Calculated properties

In7Pt2Y (I4/mmm) was studied in r2SCAN (remark: metallic, and in good metals electrons carry most of the heat), where its ratio of bulk modulus to shear modulus equals 2.16, its longitudinal speed of sound equals 3.83 km/s, its speed of sound (transverse waves) equals 2.05 km/s, its average sound velocity equals 2.29 km/s, its Debye temperature T_D equals 240 K and its minimum phonon thermal conductivity equals 0.55 W m-1 K-1.
As measured, FeNi3 (phase not stated) has a Debye temperature of 400 K (calorimetric, approximate value, specific heat). Within r2SCAN, FeNi3 (Pmmm) (remark: metallic, and in good metals electrons carry most of the heat) is found to have a ratio of bulk modulus to shear modulus of 2.17, a longitudinal speed of sound of 6.16 km/s, a speed of sound (transverse waves) of 3.29 km/s, an average sound velocity of 3.67 km/s, a Debye temperature T_D of 494 K and a minimum phonon thermal conductivity of 1.4 W m-1 K-1.
Within r2SCAN, Ga2Zn7Ag2 (C2/m) (remark: metallic, and in good metals electrons carry most of the heat) is found to have a ratio of bulk modulus to shear modulus of 5.06, a longitudinal speed of sound of 3.62 km/s, a speed of sound (transverse waves) of 1.43 km/s, an average sound velocity of 1.62 km/s, a Debye temperature T_D of 192 K and a minimum phonon thermal conductivity of 0.57 W m-1 K-1.
Within r2SCAN, Zn2MgCa2 (Immm) (remark: metallic, and in good metals electrons carry most of the heat) is found to have a ratio of bulk modulus to shear modulus of 2.09, a longitudinal speed of sound of 4.41 km/s, a speed of sound (transverse waves) of 2.38 km/s, an average sound velocity of 2.66 km/s, a Debye temperature T_D of 271 K and a minimum phonon thermal conductivity of 0.60 W m-1 K-1.
Within r2SCAN, Ir5WTa4 (P4/mmm) (remark: metallic, and in good metals electrons carry most of the heat) is found to have a ratio of bulk modulus to shear modulus of 2.35, a longitudinal speed of sound of 4.93 km/s, a speed of sound (transverse waves) of 2.57 km/s, an average sound velocity of 2.87 km/s, a Debye temperature T_D of 342 K and a minimum phonon thermal conductivity of 0.90 W m-1 K-1.
Within r2SCAN+rVV10, Cs2NiP2S6 (P21/c) is found to have a ratio of bulk modulus to shear modulus of 1.85, a longitudinal speed of sound of 3.33 km/s, a speed of sound (transverse waves) of 1.87 km/s, an average sound velocity of 2.08 km/s, a Debye temperature T_D of 209 K and a minimum phonon thermal conductivity of 0.45 W m-1 K-1.
RuBaAsF (P4/nmm) was studied in r2SCAN (remark: metallic, and in good metals electrons carry most of the heat), where its ratio of bulk modulus to shear modulus equals 1.98, its longitudinal speed of sound equals 4.44 km/s, its speed of sound (transverse waves) equals 2.44 km/s, its average sound velocity equals 2.72 km/s, its Debye temperature T_D equals 296 K and its minimum phonon thermal conductivity equals 0.69 W m-1 K-1.
VHfI6 (P-31m) was studied in r2SCAN+U+rVV10, where its ratio of bulk modulus to shear modulus equals 1.59, its longitudinal speed of sound equals 2.07 km/s, its speed of sound (transverse waves) equals 1.21 km/s, its average sound velocity equals 1.35 km/s, its Debye temperature T_D equals 120 K and its minimum phonon thermal conductivity equals 0.22 W m-1 K-1.
Within r2SCAN+rVV10, C13H17ClN2O (P-1) is found to have a ratio of bulk modulus to shear modulus of 1.98, a longitudinal speed of sound of 4.02 km/s, a speed of sound (transverse waves) of 2.21 km/s, an average sound velocity of 2.46 km/s, a Debye temperature T_D of 354 K and a minimum phonon thermal conductivity of 1.1 W m-1 K-1.
Within r2SCAN, Ir3Co3W2 (Pm) (remark: metallic, and in good metals electrons carry most of the heat) is found to have a ratio of bulk modulus to shear modulus of 1.93, a longitudinal speed of sound of 5.31 km/s, a speed of sound (transverse waves) of 2.94 km/s, an average sound velocity of 3.27 km/s, a Debye temperature T_D of 412 K and a minimum phonon thermal conductivity of 1.1 W m-1 K-1.
Zn8Au6Ge (R-3) was studied in r2SCAN (remark: metallic, and in good metals electrons carry most of the heat), where its ratio of bulk modulus to shear modulus equals 4.00, its longitudinal speed of sound equals 3.57 km/s, its speed of sound (transverse waves) equals 1.54 km/s, its average sound velocity equals 1.74 km/s, its Debye temperature T_D equals 201 K and its minimum phonon thermal conductivity equals 0.55 W m-1 K-1.
Y3AsTe2 (Immm) was studied in r2SCAN+rVV10 (remark: metallic, and in good metals electrons carry most of the heat), where its ratio of bulk modulus to shear modulus equals 1.76, its longitudinal speed of sound equals 4.55 km/s, its speed of sound (transverse waves) equals 2.58 km/s, its average sound velocity equals 2.87 km/s, its Debye temperature T_D equals 283 K and its minimum phonon thermal conductivity equals 0.59 W m-1 K-1.
Pt2ScCa2 (C2/c) was studied in r2SCAN (remark: metallic, and in good metals electrons carry most of the heat), where its ratio of bulk modulus to shear modulus equals 3.12, its longitudinal speed of sound equals 3.62 km/s, its speed of sound (transverse waves) equals 1.71 km/s, its average sound velocity equals 1.93 km/s, its Debye temperature T_D equals 199 K and its minimum phonon thermal conductivity equals 0.47 W m-1 K-1.
NiRu2B2 (P4/mbm) was studied in r2SCAN (remark: metallic, and in good metals electrons carry most of the heat), where its ratio of bulk modulus to shear modulus equals 2.35, its longitudinal speed of sound equals 7.29 km/s, its speed of sound (transverse waves) equals 3.80 km/s, its average sound velocity equals 4.25 km/s, its Debye temperature T_D equals 595 K and its minimum phonon thermal conductivity equals 1.8 W m-1 K-1.
La8P3SeS4 (R-3m) was studied in r2SCAN+rVV10 (remark: metallic, and in good metals electrons carry most of the heat), where its ratio of bulk modulus to shear modulus equals 1.78, its longitudinal speed of sound equals 5.08 km/s, its speed of sound (transverse waves) equals 2.88 km/s, its average sound velocity equals 3.21 km/s, its Debye temperature T_D equals 320 K and its minimum phonon thermal conductivity equals 0.68 W m-1 K-1.
Sr2FeF7 (P21/c) was studied in r2SCAN+U, where its ratio of bulk modulus to shear modulus equals 2.18, its longitudinal speed of sound equals 5.31 km/s, its speed of sound (transverse waves) equals 2.83 km/s, its average sound velocity equals 3.16 km/s, its Debye temperature T_D equals 398 K and its minimum phonon thermal conductivity equals 1.1 W m-1 K-1.
Within r2SCAN+U, Tl2Fe(SO4)2·6H2O Tutton salt is found to have a ratio of bulk modulus to shear modulus of 3.15, a longitudinal speed of sound of 3.24 km/s, a speed of sound (transverse waves) of 1.53 km/s, an average sound velocity of 1.72 km/s, a Debye temperature T_D of 230 K and a minimum phonon thermal conductivity of 0.71 W m-1 K-1.
Within r2SCAN, YScCo2Ga (Imm2) (remark: metallic, and in good metals electrons carry most of the heat) is found to have a ratio of bulk modulus to shear modulus of 2.70, a longitudinal speed of sound of 4.82 km/s, a speed of sound (transverse waves) of 2.40 km/s, an average sound velocity of 2.69 km/s, a Debye temperature T_D of 311 K and a minimum phonon thermal conductivity of 0.81 W m-1 K-1.
Co4YB4 (P42/nmc) was studied in r2SCAN (remark: metallic, and in good metals electrons carry most of the heat), where its ratio of bulk modulus to shear modulus equals 2.00, its longitudinal speed of sound equals 7.44 km/s, its speed of sound (transverse waves) equals 4.07 km/s, its average sound velocity equals 4.54 km/s, its Debye temperature T_D equals 636 K and its minimum phonon thermal conductivity equals 1.9 W m-1 K-1.
Zr2VSe4 (C2/m) was studied in r2SCAN (remark: metallic, and in good metals electrons carry most of the heat), where its ratio of bulk modulus to shear modulus equals 1.54, its longitudinal speed of sound equals 4.68 km/s, its speed of sound (transverse waves) equals 2.76 km/s, its average sound velocity equals 3.06 km/s, its Debye temperature T_D equals 326 K and its minimum phonon thermal conductivity equals 0.73 W m-1 K-1.
sodium hydride (Fm-3m) was studied in r2SCAN, where its ratio of bulk modulus to shear modulus equals 1.13, its longitudinal speed of sound equals 6.07 km/s, its speed of sound (transverse waves) equals 3.87 km/s, its average sound velocity equals 4.25 km/s, its Debye temperature T_D equals 528 K and its minimum phonon thermal conductivity equals 1.3 W m-1 K-1.
Within r2SCAN, Sc3Ag2Al (Cmmm) (remark: metallic, and in good metals electrons carry most of the heat) is found to have a ratio of bulk modulus to shear modulus of 2.34, a longitudinal speed of sound of 5.08 km/s, a speed of sound (transverse waves) of 2.65 km/s, an average sound velocity of 2.97 km/s, a Debye temperature T_D of 326 K and a minimum phonon thermal conductivity of 0.79 W m-1 K-1.
Within r2SCAN, Ga4Y2La (Immm) (remark: metallic, and in good metals electrons carry most of the heat) is found to have a ratio of bulk modulus to shear modulus of 1.36, a longitudinal speed of sound of 4.93 km/s, a speed of sound (transverse waves) of 3.00 km/s, an average sound velocity of 3.32 km/s, a Debye temperature T_D of 343 K and a minimum phonon thermal conductivity of 0.73 W m-1 K-1.
Within r2SCAN, RhErSi (Pnma) (remark: metallic, and in good metals electrons carry most of the heat) is found to have a ratio of bulk modulus to shear modulus of 1.98, a longitudinal speed of sound of 4.99 km/s, a speed of sound (transverse waves) of 2.74 km/s, an average sound velocity of 3.05 km/s, a Debye temperature T_D of 350 K and a minimum phonon thermal conductivity of 0.86 W m-1 K-1.